Relaxed structures from a DFT study of these cases:
- an N vacancy with added H and F near the interface of Si3N4 on the polar faces of GaN
- an N vacancy near the interface of Si3N4 on the polar faces of GaN

They can include metastable forms and reference structures, such as a clean host or a free molecule. Learned potentials proposed many of the starting structures, and made any amorphous part.

A periodic cell (FGa75H22N145Si50, charge +1), relaxed in r2SCAN:
293
Lattice="11.4786 0 0 -0.4415 11.4701 0 -0.2932 -0.2245 23.9293" pbc="T T T"
H 7.238 10.293 0.027
N 10.159 1.23 0.444
N 0.032 6.629 0.55
N 9.183 4.404 0.69
N 1.682 0.432 0.844
N 6.991 1.965 0.795
N 3.836 2.714 0.84
N 0.761 3.565 0.839
N 6.13 4.981 0.766
N 2.164 8.857 0.832
N 10.536 9.633 0.786
N 4.3 11.091 0.782
N 3.052 5.777 0.866
N 8.302 7.355 0.933
N 5.263 8.081 0.895
N 7.415 10.402 1.015
Ga 8.737 2.496 1.242
Ga 10.132 7.838 1.349
Ga 9.23 10.972 1.311
Ga 6.526 0.273 1.441
Ga 0.4 1.679 1.357
Ga 5.688 3.17 1.4
Ga 10.952 4.875 1.416
Ga 4.748 6.263 1.405
Ga 1.782 7.03 1.366
Ga 0.838 10.182 1.383
Ga 3.37 0.901 1.451
Ga 2.581 4.086 1.463
Ga 7.844 5.559 1.459
Ga 3.913 9.339 1.489
Ga 6.996 8.614 1.562
N 0.352 1.744 3.338
N 8.793 2.499 3.263
N 10.967 4.835 3.339
N 10.1 7.847 3.318
N 9.218 10.937 3.296
N 6.528 0.197 3.398
N 3.468 0.947 3.404
N 5.647 3.257 3.362
N 2.566 4.005 3.409
N 7.87 5.548 3.386
N 4.806 6.32 3.379
N 1.687 7.092 3.356
N 3.903 9.365 3.411
N 0.81 10.123 3.362
N 6.998 8.612 3.472
Ga 7.008 1.997 3.947
Ga 1.677 0.451 3.981
Ga 10.089 1.236 3.985
Ga 3.894 2.734 4.02
Ga 0.799 3.511 3.994
Ga 9.213 4.259 3.962
Ga 6.086 5.026 4
Ga 3.018 5.809 3.98
Ga -0.055 6.602 4.014
Ga 8.347 7.335 4.015
Ga 5.218 8.083 4.048
Ga 2.116 8.864 4.02
Ga 10.527 9.649 3.97
Ga 7.453 10.434 3.995
Ga 4.339 11.158 4.049
N 7.001 1.99 5.923
N 9.221 4.261 5.915
N 6.088 5.026 5.943
N 10.525 9.649 5.941
N 1.68 0.459 5.959
N 10.091 1.221 5.955
N 3.889 2.743 5.973
N 0.802 3.516 5.956
N 3.014 5.811 5.953
N -0.073 6.586 5.971
N 8.333 7.34 5.979
N 5.212 8.097 5.988
N 2.122 8.878 5.974
N 7.452 10.424 5.954
N 4.337 11.16 5.997
Ga 7.866 5.509 6.496
Ga 6.978 8.646 6.539
Ga 6.551 0.215 6.588
Ga 3.438 0.966 6.612
Ga 0.377 1.736 6.618
Ga 8.758 2.485 6.573
Ga 5.659 3.236 6.577
Ga 2.57 4.027 6.594
Ga 10.974 4.791 6.588
Ga 4.775 6.301 6.597
Ga 1.707 7.09 6.597
Ga 10.109 7.885 6.586
Ga 3.885 9.375 6.61
Ga 0.806 10.157 6.62
Ga 9.215 10.915 6.606
N 7.855 5.506 8.431
N 8.751 2.492 8.532
N 5.649 3.225 8.532
N 1.699 7.1 8.547
N 6.983 8.643 8.509
N 6.543 0.195 8.554
N 3.44 0.966 8.569
N 0.387 1.74 8.596
N 2.568 4.03 8.558
N 10.978 4.806 8.552
N 4.785 6.295 8.556
N 10.076 7.912 8.588
N 3.89 9.36 8.555
N 0.811 10.154 8.597
N 9.218 10.914 8.574
Ga 8.29 7.311 8.837
Ga 9.196 4.29 9.107
Ga 6.102 4.997 9.145
Ga 5.226 8.089 9.149
Ga 10.088 1.238 9.187
Ga 6.983 1.98 9.179
Ga 3.878 2.749 9.207
Ga 0.826 3.528 9.241
Ga 3.001 5.809 9.198
Ga -0.068 6.613 9.154
Ga 2.132 8.871 9.228
Ga 7.447 10.417 9.175
Ga 4.314 11.148 9.172
Ga 1.706 0.455 9.281
Ga 10.55 9.709 9.308
F 7.661 6.893 10.651
N 9.177 4.349 11.041
N 10.072 1.27 11.126
N 6.041 4.905 11.11
N 2.99 5.825 11.148
N -0.101 6.696 11.079
N 5.268 8.071 11.093
N 7.441 10.449 11.146
N 4.28 11.107 11.112
N 6.986 1.974 11.154
N 3.85 2.756 11.163
N 0.805 3.571 11.238
N 2.157 8.854 11.188
N 1.737 0.479 11.263
N 10.654 9.872 11.346
H 8.71 8.312 11.492
Ga 6.47 0.182 11.717
Ga 8.776 2.552 11.695
Ga 10.939 4.91 11.659
Ga 4.782 6.262 11.71
Ga 5.603 3.161 11.787
Ga 7.734 5.352 11.803
Ga 1.676 7.077 11.828
Ga 6.972 8.705 11.76
Ga 3.939 9.299 11.761
Ga 3.492 0.979 11.866
Ga 0.356 1.745 11.851
Ga 2.586 4.071 11.93
Ga 10.248 8.074 11.856
Ga 9.152 11.041 11.884
Ga 1 10.177 12.032
H 3.795 1.121 13.447
H 0.205 1.538 13.385
N 6.115 -0.021 13.548
N 8.95 2.966 13.545
N 10.826 5.208 13.595
N 8.144 5.797 13.584
N 5.044 6.085 13.598
N 7.005 8.256 13.583
N 10.058 7.841 13.704
N 4.083 8.677 13.748
N 2.953 4.278 13.801
N 1.43 7.135 13.751
N 9.04 0 13.93
N 5.572 3.115 13.862
H 0.018 4.532 13.999
N 1.603 9.83 13.967
H 6.548 3.354 14.075
Si 9.196 4.579 14.087
H 4.298 9.61 14.135
Si 8.442 7.438 14.151
Si 5.506 7.593 14.204
Si -0.171 6.829 14.311
Si 4.56 4.637 14.36
H 0.456 2.653 14.464
Si 2.41 8.346 14.494
H 9.342 10.98 14.484
Si 5.587 1.309 14.577
Si 6.974 11.179 14.625
Si 8.839 1.724 14.713
N 0.558 3.399 15.157
N 7.259 1.375 15.27
Si 2.183 3.9 15.276
Si 0.906 10.599 15.259
N 1.523 0.806 15.505
N 9.215 4.339 15.749
N 10.678 10.639 15.677
N 3.378 2.729 15.845
N 4.66 0.443 15.904
N 10.101 1.838 15.906
N 5.707 7.642 15.907
N 8.478 7.839 15.86
N 6.606 10.164 15.923
N -0.366 6.771 16.042
N 4.721 4.823 16.086
Si 10.623 3.457 16.184
N 2.819 8.037 16.175
Si -0.101 0.8 16.286
Si 3.024 1.17 16.283
H 9.056 5.121 16.372
N 1.964 5.247 16.405
Si 7.052 8.579 16.452
Si 9.819 7.573 16.912
Si 4.388 7.919 16.911
N 1.298 10.022 16.897
Si 5.283 10.855 16.925
Si 4.549 3.33 16.984
H 6.435 2.051 17.069
Si 3.462 5.385 17.208
Si 0.517 5.734 17.18
Si -0.357 10.191 17.302
N 4.261 9.568 17.534
N 11.081 4.197 17.625
Si 2.521 9.162 17.611
N 5.704 2.348 17.72
H 6.821 6.035 17.843
N 2.596 1.346 17.928
N 10.312 8.907 17.944
N -0.141 0.31 18.003
N 9.406 6.423 18.097
N 4.08 6.688 18.105
N 6.862 0.11 18.174
N 3.507 3.991 18.198
N 7.096 8.758 18.159
H 2.054 0.604 18.345
N 0.615 6.736 18.605
H 8.736 2.131 18.679
Si 7.933 5.98 18.804
Si 2.68 2.723 18.941
Si 7.381 10.352 18.888
N 9.648 2.194 19.124
Si 10.067 3.874 19.066
Si 5.919 1.265 19.157
N 8.362 4.415 19.344
N 2.116 8.842 19.34
Si 10.368 0.675 19.424
Si 10.574 6.5 19.387
N 8.988 10.662 19.506
Si 6.51 8.116 19.728
Si 10.118 9.287 19.651
Si 4.288 6.267 19.835
N 4.984 -0.077 19.954
N 1.308 3.021 19.969
Si 1.616 7.261 19.956
N 3.826 2.288 20.118
N 10.935 4.965 20.086
N 5.437 4.891 20.172
N 2.577 5.852 20.28
N 7.506 6.852 20.255
N 9.906 7.763 20.325
N 4.902 7.915 20.278
N 6.648 9.746 20.323
N 6.409 2.463 20.374
Si 7.122 4.028 20.444
N 2.148 0.313 20.508
Si 1.134 4.645 20.622
N -0.02 9.882 20.6
Si 1.725 10.058 20.588
Si 3.783 0.73 20.799
Si 4.904 3.357 20.76
Si 4.787 9.728 20.809
N 10.994 0.929 21.138
Si 1.135 1.59 21.058
H -0.381 10.694 21.118
Si 8.7 7.366 21.48
H 0.173 8.228 21.53
N 0.713 7.363 21.572
N 3.143 9.87 21.68
Si 7.266 10.089 21.923
N 8.367 0.28 22.146
N 7.366 4.297 22.18
N 0.781 4.825 22.33
N 8.21 8.741 22.329
N 4.519 3.631 22.416
N 9.552 6.021 22.37
N 5.535 10.141 22.41
H 7.564 0.823 22.486
N 4.082 0.934 22.475
Si 9.806 1.254 22.499
N 1.677 2.294 22.541
N 10.123 3.029 22.523
H 5.495 6.119 22.568
Si -0.157 6.233 22.655
Si 8.972 4.392 22.841
Si 5.788 4.721 22.944
Si 3.429 2.401 23.047
Si 0.382 3.346 23.046
Si 4.054 10.822 22.961
H 1.927 8.628 23.739
H 10.17 9.39 23.693
H 5.013 7.916 23.805
H 7.954 7.288 23.852

A periodic cell (FGa75H22N145Si50, charge +3), relaxed in r2SCAN:
293
Lattice="11.4786 0 0 -0.4415 11.4701 0 -0.2932 -0.2245 23.9293" pbc="T T T"
H 7.245 10.284 0.033
N 10.159 1.231 0.445
N 0.033 6.63 0.55
N 9.184 4.404 0.693
N 1.687 0.433 0.848
N 6.993 1.967 0.807
N 3.839 2.714 0.844
N 0.762 3.566 0.841
N 6.131 4.981 0.77
N 2.17 8.857 0.832
N 10.54 9.634 0.788
N 4.302 11.093 0.788
N 3.058 5.777 0.876
N 8.305 7.354 0.941
N 5.269 8.08 0.905
N 7.418 10.4 1.021
Ga 8.74 2.498 1.242
Ga 10.136 7.839 1.346
Ga 9.233 10.972 1.307
Ga 6.529 0.272 1.44
Ga 0.403 1.679 1.352
Ga 5.69 3.172 1.403
Ga 10.952 4.875 1.416
Ga 4.755 6.263 1.409
Ga 1.786 7.031 1.358
Ga 0.844 10.182 1.377
Ga 3.374 0.902 1.453
Ga 2.582 4.084 1.461
Ga 7.846 5.559 1.461
Ga 3.918 9.339 1.49
Ga 7.001 8.613 1.568
N 0.359 1.743 3.338
N 8.8 2.504 3.272
N 10.972 4.833 3.344
N 10.108 7.847 3.323
N 9.224 10.939 3.299
N 6.536 0.197 3.404
N 3.478 0.949 3.409
N 5.656 3.261 3.373
N 2.573 4.003 3.411
N 7.879 5.55 3.395
N 4.818 6.318 3.391
N 1.697 7.092 3.356
N 3.912 9.365 3.417
N 0.819 10.124 3.362
N 7.007 8.612 3.483
Ga 7.017 1.997 3.939
Ga 1.685 0.453 3.969
Ga 10.097 1.238 3.976
Ga 3.902 2.735 4.015
Ga 0.808 3.508 3.984
Ga 9.219 4.263 3.966
Ga 6.101 5.028 4.006
Ga 3.027 5.807 3.965
Ga -0.044 6.601 4.002
Ga 8.357 7.335 4.011
Ga 5.226 8.084 4.045
Ga 2.124 8.864 4.009
Ga 10.536 9.652 3.957
Ga 7.462 10.435 3.989
Ga 4.347 11.159 4.044
N 7.014 1.989 5.93
N 9.227 4.27 5.937
N 3.027 5.806 5.949
N 10.537 9.653 5.938
N 1.693 0.46 5.959
N 10.102 1.224 5.955
N 3.905 2.744 5.979
N 0.817 3.511 5.955
N 6.115 5.03 5.968
N -0.055 6.582 5.969
N 8.349 7.345 5.996
N 5.225 8.097 5.999
N 2.133 8.877 5.973
N 7.461 10.422 5.96
N 4.348 11.162 6.002
Ga 7.886 5.526 6.515
Ga 6.991 8.646 6.526
Ga 6.562 0.215 6.576
Ga 3.449 0.968 6.601
Ga 0.388 1.733 6.605
Ga 8.771 2.484 6.563
Ga 5.674 3.235 6.568
Ga 2.583 4.024 6.581
Ga 10.993 4.786 6.57
Ga 4.784 6.299 6.577
Ga 1.726 7.087 6.576
Ga 10.136 7.887 6.558
Ga 3.892 9.379 6.593
Ga 0.819 10.16 6.599
Ga 9.225 10.918 6.587
N 8.769 2.494 8.534
N 5.674 3.232 8.54
N 11.007 4.794 8.543
N 7.888 5.552 8.51
N 1.726 7.091 8.539
N 6.998 8.636 8.533
N 6.558 0.192 8.559
N 3.454 0.969 8.575
N 0.4 1.731 8.598
N 2.587 4.025 8.561
N 4.796 6.291 8.552
N 10.12 7.91 8.575
N 3.896 9.361 8.553
N 0.822 10.154 8.592
N 9.224 10.913 8.567
Ga 8.34 7.354 8.821
Ga 9.234 4.282 9.087
Ga 6.122 5.005 9.108
Ga -0.036 6.593 9.115
Ga 5.226 8.086 9.102
Ga 10.103 1.23 9.178
Ga 7.004 1.977 9.161
Ga 3.9 2.75 9.195
Ga 0.848 3.511 9.226
Ga 3.017 5.8 9.179
Ga 2.134 8.865 9.2
Ga 7.461 10.417 9.16
Ga 4.326 11.149 9.152
Ga 1.718 0.45 9.267
Ga 10.557 9.704 9.261
N 9.233 4.339 11.027
F 8.31 7.358 11.027
N 10.083 1.241 11.129
N 7.011 1.964 11.146
N 6.15 4.978 11.089
N -0.043 6.634 11.052
N 5.251 8.044 11.067
N 4.293 11.094 11.103
N 3.9 2.764 11.169
N 0.845 3.537 11.241
N 3.033 5.807 11.159
N 2.138 8.833 11.175
N 7.466 10.398 11.15
N 1.739 0.445 11.269
N 10.572 9.783 11.319
Ga 6.481 0.179 11.711
Ga 8.796 2.538 11.688
Ga 10.989 4.862 11.661
Ga 7.863 5.417 11.725
Ga 4.815 6.245 11.651
Ga 3.906 9.297 11.72
Ga 5.662 3.182 11.762
Ga 1.714 7.05 11.823
Ga 10.385 7.995 11.827
Ga 6.841 8.756 11.775
Ga 3.509 0.97 11.854
Ga 0.368 1.721 11.857
Ga 2.613 4.05 11.929
Ga 9.146 11.029 11.912
Ga 0.987 10.152 12.032
H 3.837 1.12 13.442
H 0.204 1.523 13.389
N 6.118 -0.065 13.535
N 8.925 2.955 13.536
N 10.776 5.196 13.582
H 6.262 5.756 13.612
N 8.067 5.771 13.588
N 5.235 5.999 13.613
N 9.991 7.797 13.622
N 6.971 8.229 13.557
N 1.381 7.125 13.734
N 4.038 8.61 13.726
N 2.948 4.344 13.807
N 9.041 -0.018 13.93
N 5.58 3.103 13.851
H -0.044 4.516 14.019
N 1.577 9.816 13.96
H 6.554 3.321 14.096
Si 9.155 4.558 14.089
H 4.243 9.549 14.113
Si 8.405 7.428 14.155
Si 5.475 7.654 14.24
Si -0.215 6.802 14.299
Si 4.537 4.522 14.416
H 0.446 2.655 14.459
Si 2.351 8.326 14.511
H 9.349 10.976 14.5
Si 5.568 1.267 14.56
Si 6.973 11.168 14.63
Si 8.83 1.714 14.709
N 0.534 3.42 15.133
N 7.245 1.362 15.247
Si 2.154 3.923 15.284
Si 0.892 10.604 15.256
N 1.512 0.813 15.488
N 9.186 4.334 15.747
N 10.666 10.641 15.665
N 3.371 2.749 15.817
N 8.459 7.844 15.842
N 4.642 0.439 15.887
N 10.094 1.839 15.89
N 5.688 7.647 15.915
N 6.588 10.154 15.917
N -0.398 6.778 16.02
N 4.726 4.822 16.102
Si 10.603 3.459 16.184
N 2.8 8.032 16.169
Si -0.113 0.8 16.286
Si 3.01 1.183 16.268
H 9.022 5.108 16.381
N 1.95 5.262 16.402
Si 7.042 8.585 16.472
Si 9.798 7.577 16.916
Si 4.363 7.922 16.928
N 1.281 10.019 16.884
Si 5.268 10.858 16.933
Si 4.532 3.325 17.004
H 6.424 2.053 17.076
Si 3.443 5.385 17.225
Si 0.495 5.743 17.179
Si -0.374 10.192 17.298
N 4.238 9.571 17.524
N 11.068 4.205 17.614
Si 2.497 9.17 17.623
N 5.683 2.336 17.719
H 6.808 6.034 17.844
N 2.582 1.359 17.908
N 10.288 8.912 17.933
N -0.152 0.312 17.994
N 9.388 6.421 18.088
N 4.069 6.688 18.107
N 6.842 0.107 18.169
N 3.481 3.987 18.194
N 7.085 8.756 18.164
H 2.055 0.606 18.327
N 0.597 6.75 18.59
H 8.702 2.139 18.74
Si 7.918 5.978 18.81
Si 2.665 2.717 18.95
Si 7.367 10.357 18.895
N 9.646 2.198 19.109
Si 10.056 3.876 19.068
Si 5.895 1.261 19.168
N 8.354 4.414 19.343
N 2.101 8.845 19.338
Si 10.36 0.679 19.427
Si 10.56 6.504 19.385
N 8.976 10.668 19.498
Si 6.5 8.114 19.743
Si 10.102 9.29 19.652
Si 4.279 6.266 19.849
N 4.971 -0.086 19.953
N 1.299 3.019 19.972
Si 1.6 7.263 19.955
N 3.833 2.277 20.101
N 10.932 4.969 20.077
N 5.424 4.888 20.165
N 2.562 5.853 20.268
N 7.495 6.848 20.258
N 9.888 7.764 20.318
N 4.889 7.915 20.278
N 6.638 9.746 20.326
N 6.406 2.46 20.371
Si 7.117 4.024 20.45
N 2.138 0.316 20.499
Si 1.126 4.645 20.624
N -0.034 9.885 20.593
Si 1.711 10.062 20.592
Si 3.772 0.723 20.803
Si 4.897 3.354 20.762
Si 4.774 9.726 20.817
N 10.985 0.927 21.136
Si 1.125 1.588 21.064
H -0.396 10.696 21.113
Si 8.692 7.365 21.485
H 0.158 8.228 21.523
N 0.699 7.363 21.561
N 3.13 9.873 21.681
Si 7.256 10.091 21.93
N 8.359 0.282 22.147
N 7.361 4.296 22.182
N 0.775 4.826 22.329
N 8.201 8.741 22.33
N 4.512 3.63 22.415
N 9.547 6.022 22.369
N 5.524 10.138 22.413
H 7.554 0.829 22.477
N 4.074 0.934 22.476
Si 9.798 1.254 22.503
N 1.672 2.293 22.543
N 10.119 3.029 22.522
H 5.488 6.117 22.567
Si -0.164 6.233 22.656
Si 8.968 4.391 22.843
Si 5.783 4.72 22.948
Si 0.378 3.347 23.047
Si 4.047 10.823 22.967
Si 3.425 2.4 23.052
H 1.937 8.632 23.739
H 10.176 9.391 23.695
H 5.021 7.913 23.814
H 7.953 7.287 23.859

A periodic cell (FGa75H22N145Si50, net moment 1 μB), relaxed in r2SCAN:
293
Lattice="11.4786 0 0 -0.4415 11.4701 0 -0.2932 -0.2245 23.9293" pbc="T T T"
H 7.249 10.293 0.024
N 10.158 1.212 0.445
N 0.03 6.614 0.544
N 9.18 4.387 0.684
N 1.681 0.415 0.839
N 6.99 1.946 0.787
N 3.833 2.699 0.834
N 0.758 3.55 0.834
N 6.128 4.966 0.758
N 2.164 8.844 0.834
N 10.537 9.62 0.785
N 4.299 11.076 0.786
N 3.052 5.766 0.856
N 8.302 7.342 0.925
N 5.263 8.068 0.887
N 7.418 10.39 1.014
Ga 8.734 2.48 1.245
Ga 10.132 7.826 1.349
Ga 9.232 10.955 1.324
Ga 6.527 0.257 1.447
Ga 0.401 1.664 1.358
Ga 5.688 3.154 1.395
Ga 10.949 4.862 1.415
Ga 4.748 6.252 1.403
Ga 1.78 7.017 1.366
Ga 0.837 10.168 1.391
Ga 3.368 0.887 1.452
Ga 2.58 4.075 1.456
Ga 7.843 5.547 1.453
Ga 3.915 9.323 1.494
Ga 6.996 8.601 1.557
N 0.355 1.73 3.333
N 8.797 2.484 3.256
N 10.971 4.826 3.333
N 10.104 7.835 3.309
N 9.22 10.919 3.304
N 6.535 0.179 3.399
N 3.47 0.934 3.4
N 5.651 3.244 3.351
N 2.569 3.995 3.397
N 7.874 5.536 3.373
N 4.809 6.314 3.373
N 1.687 7.081 3.351
N 3.909 9.351 3.412
N 0.81 10.11 3.366
N 7.002 8.6 3.459
Ga 7.011 1.982 3.945
Ga 1.679 0.439 3.986
Ga 10.092 1.22 3.987
Ga 3.897 2.724 4.013
Ga 0.803 3.5 3.989
Ga 9.216 4.248 3.959
Ga 6.091 5.017 3.995
Ga 3.02 5.8 3.975
Ga -0.057 6.596 4.021
Ga 8.351 7.324 4.013
Ga 2.122 8.851 4.022
Ga 10.528 9.628 3.989
Ga 7.456 10.409 4.016
Ga 5.234 8.076 4.06
Ga 4.343 11.147 4.051
N 10.096 1.204 5.949
N 7.008 1.974 5.911
N 0.813 3.505 5.943
N 9.231 4.248 5.901
N 6.095 5.021 5.928
N 3.015 5.806 5.939
N 1.684 0.447 5.956
N 3.895 2.736 5.959
N -0.074 6.585 5.973
N 8.342 7.327 5.951
N 5.239 8.098 5.997
N 2.135 8.87 5.971
N 10.524 9.623 5.955
N 7.457 10.393 5.973
N 4.343 11.154 5.992
Ga 7.881 5.518 6.499
Ga 6.561 0.199 6.591
Ga 3.445 0.962 6.609
Ga 0.38 1.728 6.613
Ga 8.763 2.473 6.564
Ga 5.669 3.229 6.565
Ga 2.58 4.022 6.589
Ga 10.985 4.784 6.576
Ga 4.78 6.302 6.58
Ga 1.71 7.084 6.595
Ga 10.078 7.86 6.642
Ga 7.021 8.6 6.612
Ga 3.9 9.369 6.612
Ga 0.808 10.141 6.619
Ga 9.219 10.898 6.619
N 7.869 5.465 8.396
N 6.553 0.189 8.546
N 8.761 2.462 8.513
N 5.656 3.217 8.508
N 2.586 4.032 8.546
N 11.007 4.799 8.532
N 4.785 6.313 8.524
N 1.715 7.1 8.542
N 3.446 0.972 8.558
N 0.392 1.739 8.583
N 10.057 7.883 8.617
N 7.037 8.591 8.577
N 3.902 9.367 8.555
N 0.817 10.146 8.59
N 9.223 10.902 8.585
Ga 9.222 4.258 9.067
Ga 6.105 5.004 9.083
Ga -0.058 6.613 9.135
Ga 5.25 8.097 9.139
Ga 10.096 1.225 9.191
Ga 6.988 1.979 9.177
Ga 3.899 2.755 9.21
Ga 0.848 3.524 9.229
Ga 3.023 5.812 9.192
Ga 8.29 7.205 9.231
Ga 2.144 8.872 9.222
Ga 7.448 10.401 9.197
Ga 4.325 11.16 9.17
Ga 1.711 0.454 9.261
Ga 10.55 9.679 9.295
N 9.236 4.318 11.004
N 6.135 5.031 11.017
N 10.079 1.282 11.128
N 6.981 2.025 11.144
N 3.05 5.84 11.141
N -0.025 6.677 11.069
N 5.265 8.12 11.088
N 4.279 11.15 11.102
N 1.743 0.503 11.225
N 3.916 2.803 11.153
N 0.851 3.574 11.229
N 2.162 8.868 11.19
N 7.404 10.553 11.159
Ga 7.926 5.752 11.273
F 8.63 8.349 11.321
N 10.676 9.881 11.348
Ga 10.969 4.892 11.616
Ga 8.764 2.581 11.674
Ga 4.855 6.298 11.688
Ga 6.442 0.268 11.755
Ga 0.366 1.754 11.833
Ga 5.685 3.316 11.776
Ga 1.742 7.068 11.825
Ga 6.847 8.873 11.822
Ga 3.928 9.357 11.757
Ga 3.493 1.035 11.861
Ga 2.637 4.08 11.923
Ga 10.434 8.081 11.863
Ga 9.145 11.058 11.882
Ga 1.021 10.222 12.018
H 3.726 1.085 13.44
H 0.23 1.534 13.369
N 8.929 2.951 13.536
N 8.095 5.849 13.529
N 10.767 5.224 13.555
N 5.046 6.216 13.596
N 6.993 8.332 13.618
N 5.661 11.278 13.563
N 5.657 3.49 13.688
H 7.1 5.644 13.692
N 1.412 7.143 13.747
N 10.043 7.827 13.668
N 2.968 4.338 13.796
N 4.048 8.755 13.766
N 9.038 -0.021 13.926
H 6.606 3.508 14.046
H -0.06 4.527 13.98
Si 9.162 4.563 14.026
N 1.56 9.831 13.976
H 4.23 9.705 14.129
Si 8.437 7.533 14.15
Si 5.465 7.708 14.227
Si 4.595 4.721 14.312
Si -0.183 6.816 14.305
H 0.445 2.657 14.427
Si 2.386 8.362 14.5
H 9.347 10.975 14.479
Si 5.473 1.135 14.609
Si 6.97 11.125 14.638
Si 8.795 1.698 14.7
N 0.545 3.42 15.104
N 7.228 1.314 15.247
Si 2.194 3.887 15.245
Si 0.878 10.596 15.274
N 1.484 0.799 15.531
N 9.198 4.36 15.698
N 10.652 10.62 15.699
N 3.349 2.684 15.831
N 10.077 1.838 15.891
N 5.694 7.638 15.928
N 8.479 7.856 15.862
N 4.586 0.28 15.992
N -0.377 6.764 16.034
N 6.595 10.141 15.97
Si 10.604 3.459 16.136
N 4.703 4.812 16.065
N 2.809 8.037 16.179
Si -0.137 0.791 16.294
Si 3.002 1.128 16.307
H 9.061 5.144 16.322
N 1.956 5.223 16.405
Si 7.041 8.567 16.48
Si 4.547 3.294 16.926
Si 9.817 7.569 16.917
Si 4.37 7.88 16.935
N 1.289 10.012 16.914
H 6.399 1.971 17.024
Si 5.248 10.783 16.978
Si 3.457 5.343 17.203
Si 0.51 5.712 17.168
Si -0.365 10.183 17.319
N 11.049 4.181 17.594
Si 2.51 9.14 17.625
N 4.262 9.488 17.625
N 5.688 2.3 17.685
H 6.803 6.027 17.843
N 2.568 1.321 17.947
N -0.168 0.299 18.015
N 10.311 8.892 17.958
N 9.39 6.412 18.089
N 4.06 6.645 18.111
N 6.853 0.074 18.195
N 3.519 3.947 18.177
N 7.104 8.722 18.184
H 2.018 0.587 18.365
N 0.602 6.71 18.598
H 8.726 2.104 18.655
Si 7.92 5.966 18.799
Si 2.673 2.703 18.933
Si 7.374 10.323 18.904
Si 10.047 3.851 19.043
Si 5.908 1.242 19.142
N 9.623 2.174 19.128
N 8.345 4.397 19.324
Si 10.348 0.658 19.436
Si 10.56 6.476 19.378
N 2.088 8.816 19.354
N 8.977 10.637 19.526
Si 6.496 8.086 19.745
Si 10.11 9.266 19.666
Si 4.271 6.238 19.834
N 4.968 -0.095 19.956
N 1.292 2.999 19.959
Si 1.6 7.233 19.955
N 3.8 2.273 20.131
N 10.917 4.937 20.07
N 5.424 4.871 20.17
N 2.558 5.82 20.276
N 7.497 6.821 20.262
N 9.896 7.735 20.325
N 4.888 7.881 20.291
N 6.631 9.717 20.334
N 6.392 2.446 20.354
Si 7.109 4.008 20.432
N 2.134 0.286 20.518
Si 1.116 4.619 20.613
N -0.036 9.859 20.626
Si 1.71 10.033 20.602
Si 3.768 0.712 20.799
Si 4.891 3.336 20.754
Si 4.773 9.707 20.812
N 10.982 0.911 21.141
Si 1.125 1.572 21.053
H -0.394 10.678 21.133
Si 8.693 7.339 21.48
H 0.166 8.204 21.532
N 0.702 7.337 21.57
N 3.132 9.846 21.689
Si 7.254 10.064 21.93
N 8.358 0.256 22.154
N 7.361 4.27 22.17
N 0.765 4.802 22.321
N 8.203 8.715 22.327
N 4.516 3.61 22.413
N 9.545 5.996 22.367
N 5.524 10.119 22.415
H 7.559 0.794 22.512
N 4.072 0.913 22.476
Si 9.798 1.232 22.506
N 1.67 2.277 22.536
N 10.115 3.006 22.522
H 5.496 6.098 22.556
Si -0.166 6.211 22.655
Si 8.965 4.368 22.837
Si 5.785 4.7 22.937
Si 3.423 2.382 23.044
Si 0.374 3.326 23.043
Si 4.046 10.804 22.966
H 1.929 8.62 23.741
H 10.174 9.382 23.692
H 7.955 7.278 23.844
H 5.009 7.906 23.797
